First-principles data

r²SCAN predicts that Zr2SnN in P63/mmc has a net spin moment of 0.00 μB per atom.

r²SCAN+rVV10 with independent particles and G0W0's gap gives Al₂TeO₆ in P3̄1m a high-frequency dielectric constant ε∞ in the independent-particle approximation of 3.35.

optB88-vdW predicts that Na₄HgBi₂ in R3̄m has a net spin moment of 0.00 μB per atom.

HSE06 with spin-orbit coupling where it matters gives ZnGe2Se3 in P3m1 a me* of 0.29 m_e.